DFT results

* interstitial O₂ molecule in amorphous In-Ga-Zn oxide (In:Ga:Zn = 1:1:2): DD-PBE0 (remark: a learned potential made the glass; not checked against measurements, and a related check on crystals missed) standard deviation of the (0/-2) charge transition level across sites adjacent to voids 0.25 eV, standard deviation of the (0/-1) charge transition level across sites adjacent to voids 0.23 eV, standard deviation of the (-1/-2) charge transition level across sites adjacent to voids 0.41 eV
* O₂ interstitial in melt-quenched amorphous InGaZnO₄ (quench rate: 270 K/ps): r²SCAN (remark: a learned potential made the glass; not checked against measurements, and a related check on crystals missed) standard deviation of the (0/-2) charge transition level across sites adjacent to voids 0.16 eV, standard deviation of the (0/-1) charge transition level across sites adjacent to voids 0.24 eV, standard deviation of the (-1/-2) charge transition level across sites adjacent to voids 0.23 eV
* an interstitial O2 molecule in amorphous In-Zn oxide (In:Zn = 1:5): HSE06 (relaxed in HSE06) (remark: a learned potential made the glass; not checked against measurements, and a related check on crystals missed) standard deviation of the (-1/-2) charge transition level across sites adjacent to voids 0.47 eV